First-principles data

Q: What does MACE-MPA-0 (machine-learned potential) give for Zn4GeS6 (Cc)?
A: The GH is 27.55 GPa and the Young's modulus (Voigt–Reuss–Hill average) is 69.02 GPa.

Task: estimate the DFT (PBE) result for Ru5CoSi2Ge (Amm2).
Answer: net magnetic moment μ 0.19 μB/atom

Q: What does DFT (PBEsol) give for famatinite Ga3AlAs4 (+1.5% biaxial strain parallel to (100), zero out-of-plane strain)?
A: The E_strain is 4.907 meV atom⁻¹ and the average in-plane normal stress (+ tensile, − compressive) is 2.256 GPa.

Q: What does rigid-ion Morse (force field) give for zinc tin trioxide (ZnSnO3) (R32) (-1.2% (0001) biaxial strain)?
A: The E_strain is 3.238 meV atom⁻¹ and the average in-plane normal stress (+ tensile, − compressive) is -3.947 GPa.

Q: What does MACE-MPA-0+D3(BJ) (machine-learned potential) give for In5AlN4P2 (Cm) (uniaxial strain ∥ [100]: +3.6%, transverse dimensions constant)?
A: The E_strain is 10.48 meV atom⁻¹ and the longitudinal stress in uniaxial tension (+) or compression (−) is 5.296 GPa.

Q: What does DFT (PBE) give for PtNiGe2 (Pmc21) (+2.4% biaxial strain parallel to (001), zero out-of-plane strain)?
A: The average nearest-neighbor distance is 2.453 angstrom, the minimum first-shell distance around Ni is 2.439 angstrom and the maximum distance from Ni to its first-shell neighbors is 2.572 angstrom.

Task: estimate the DFT (r2SCAN) result for Sc3C2Br (P-3m1) (fixed Sc3C2Cl cell) (remark: without LO-TO splitting).
Answer: highest Γ-point phonon frequency 634 cm⁻¹

Q: What does DFT (r2SCAN) give for Cd4SSe2Te (Pm) (+2% (001) biaxial strain)?
A: The direction-averaged hole mass mh (harmonic mean) is 0.280 m₀, the E_strain is 4.670 meV atom⁻¹ and the average in-plane normal stress (+ tensile, − compressive) is 1.377 GPa.

Task: estimate the DFT (PBE) result for VSn2S6 (P-3m1) (remark: doubtful: it includes the strain energy of another functional's geometry).
Answer: formation energy per atom -0.45 eV per atom

Task: estimate the PBEsol+D3 result for In5AlN6 (P3m1) (+1.5% (0001) biaxial strain).
Answer: cell volume per atom 15.1 Å³ per atom

Task: estimate the DFT (PBEsol) result for YFe5 (P6/mmm) (-2% (0001) biaxial strain).
Answer: net magnetic moment μ 1.44 μB/atom

Task: estimate the GFN1-xTB (tight binding) result for titanium(IV) oxide (TiO2) (P3221) (+1.6% (0001) biaxial strain).
Answer: softest optical mode frequency at q = 0 (negative if unstable) 49.86 cm⁻¹

Task: estimate the DFT (PBEsol) result for Cu3TaTe3Se (R3m) (+2.4% biaxial strain parallel to (10-10), zero out-of-plane strain).
Answer: average nearest-neighbor distance 2.504 angstrom, minimum first-shell distance around Cu 2.438 angstrom and maximum distance from Cu to its first-shell neighbors 2.992 angstrom

Q: What does DFT (PBE) give for InTiCN (R3m)?
A: The length of lattice vector a is 3.215 angstrom, the unit-cell edge length c is 15.75 angstrom, the theoretical density is 6.668 g/cm3 and the average nearest-neighbor distance is 2.221 angstrom.

Task: estimate the DFT (PBEsol) result for Mn3Co3Ga2N2 (Pmmm).
Answer: cell volume per atom 10.2 Å³ per atom

Q: What does SevenNet-l3i5 (machine-learned potential) give for Mg4SeTe3 (P3m1) (+1% biaxial strain parallel to (0001), zero out-of-plane strain)?
A: The E_strain is 1.592 meV atom⁻¹ and the average in-plane normal stress (+ tensile, − compressive) is 0.767 GPa.